| formula | space group | case | theory | remark | electron affinity [eV] | observed |
|---|---|---|---|---|---|---|
| Na4SnS4 | P-421c | (001) surface, 3.5 Å film | PBE | - | 3.49 | - |
| CdSiBi₂(1 1 0) surface | I-42d | 4.6 Å film | HSEsol | - | 4.14 | - |
| B1 ZnO(1 1 0) surface | - | 6.1 Å film | PBE+D3 | - | 5.23 | ZnO (phase not stated): electron affinity 4.1 eV (from conduction band level) |
| Sb₂Se₂Te | R3m | 2D sheet, 3 layers | HSE06 | doubtful | 5.40 | - |
| Ba₂LaTaO₆(0 1 0) surface | C2/m | 12.1 Å film | PBEsol | - | 2.45 | - |
| KSbS₂(0 0 1) surface | C2/c | 5.9 Å film | PBE | - | 3.37 | - |
| hexagonal diamond Si(10-10) surface | - | 10.0 Å film, hydrogen-capped | revTPSS | - | 3.85 | - |
| Cd₂ZnTe₃(1 0 0) surface | Imm2 | 6.7 Å film | HSE06@PBE | - | 3.42 | - |
| HfSnO₄(0 1 0) surface | P2₁/c | 9.6 Å film | r2SCAN | - | 5.13 | - |
| Mo3WSe6Te2 | - | sheet | PBEsol | doubtful | 3.59 | - |
| h-GaTe | - | 2D sheet, 4 layers | LDA | - | 4.38 | - |
| GeSb₂Te₄ | R3m | 2D sheet, 1 layer | rVV10 | doubtful | 4.29 | - |
| Sb₂SeTe₂ | R3m | 2D sheet, 2 layers | LDA | doubtful | 4.41 | - |
| alpha-Ga₂O₃(0001) surface | - | 13.4 Å film | PBE+D4 | - | 4.05 | Ga2O3 (C2/m): electron affinity 4 eV (approximate) |
| AlN | - | (001)-oriented film, about 10 Å thick, with In for the outermost Al | r²SCAN+rVV10 | - | 1.56 | - |
| β-Si₃N₄(0001) surface | - | 7.3 Å film | PBEsol+D3(BJ) | - | 3.98 | Si3N4 (amorphous): electron affinity 2 eV |